Computed values

| crystal | system | method | remark | transition level above valence band of monoclinic HfO2 (0/-1) [eV] | transition level above valence band of monoclinic HfO2 (-1/-2) [eV] |
|---|---|---|---|---|---|
| interstitial oxygen close to the interface of m-HfO2(001) with amorphous SiO2 | 0.3 Å into the monoclinic HfO2 from interface 2, bonded to 2 Si at charge +2, bonded to 2 Si at charge -2 | r²SCAN | one site in one model; a metastable level in HSE06; the defect moves or rebonds away from this site; the same calculation in HSE06 missed its lab check | 1.80 | 1.50 |